## CePdSb2 [P4/nmm], neutral vacancy on the Sb sublattice (4-fold site), 32-atom host supercell
DFT-HSE06 results
D(E) averaged from about 0.4 eV below to about 0.4 eV above EF: 0.691 states/eV per atom

## Pt5Ag3 [Cm], neutral vacancy on the Pt sublattice (site 1 of 3), 32-atom host supercell
DFT-HSE06 results
D(E) averaged from about 0.4 eV below to about 0.4 eV above EF: 0.545 states/eV per atom

## Sr6Hg4SnGe3 [C2]
DFT-PBEsol results
D(E) averaged from about 0.4 eV below to about 0.4 eV above EF: 0.601 states/eV per atom
Sr3Hg2Sn2–Sr3Hg2Ge2 mixing energy (Immm endmembers as reference): 6.283 meV/atom

## CdYCu [P-62m]
DFT (LDA) results
D(E) averaged from about 0.4 eV below to about 0.4 eV above EF: 0.720 states/eV per atom
maximum phonon frequency at Γ (simulation cell): 198.2 cm⁻¹

## ZrNb2MoS8 [Pmm2]
rVV10 results
remark: doubtful: two programs disagree under rVV10
D(E) averaged from about 0.4 eV below to about 0.4 eV above EF: 0.515 states/eV per atom

## CaAg4P2 [Cmmm]
DFT-r2SCAN results
D(E) averaged from about 0.4 eV below to about 0.4 eV above EF: 0.245 states/eV per atom

## CoTeS2 [R-3m]
DFT-HSE06 results
D(E) averaged from about 0.4 eV below to about 0.4 eV above EF: 0.223 states/eV per atom

## Y8SiTe3Se3 [R-3m], neutral interstitial Si, 30-atom host supercell
DFT-r2SCAN results
D(E) averaged from about 0.4 eV below to about 0.4 eV above EF: 0.404 states/eV per atom

## MgYAgCu [F-43m], neutral vacancy on the Ag sublattice, 32-atom host supercell
r2SCAN+SOC results
D(E) averaged from about 0.4 eV below to about 0.4 eV above EF: 0.637 states/eV per atom

## SrCaIr2Si2 [P4mm], neutral vacancy on the Ir sublattice, 24-atom host supercell
optB86b-vdW results
D(E) averaged from about 0.4 eV below to about 0.4 eV above EF: 0.518 states/eV per atom

## PtIn2 [Fm-3m], Si atom occupying a Pt lattice site, 25% Si-doped
rSCAN results
D(E) averaged from about 0.4 eV below to about 0.4 eV above EF: 0.288 states/eV per atom

## MnPdCu4 [F-43m], Re atom occupying a Mn lattice site, substitution level 1/4
DFT-PBEsol results
D(E) averaged from about 0.4 eV below to about 0.4 eV above EF: 0.501 states/eV per atom
spin polarisation of the electronic states near the Fermi level: -15.43 %
total magnetization of the cell: 12.89 μ_B
maximum local spin moment: 3.938 μ_B